Within r2SCAN+rVV10, the ligand transfer F* + SiCl4 → Cl* + SiFCl3, which hands Cl to a top Zn atom (originally bonded to 4 F and 1 O) on fluorinated wurtzite ZnO(10-10), with 11.9 F per nm² (1.34 nm² cell) (remark: the surface is metastable, as it has a lower form) is found to have a Bader charge on the reacting Zn atom in the transition state of 1.42 e, a Bader charge on the reacting F atom in the transition state of -0.87 e, a Bader charge on the reacting Si atom in the transition state of 3.04 e and a Bader charge on the reacting Cl atom in the transition state of -0.64 e.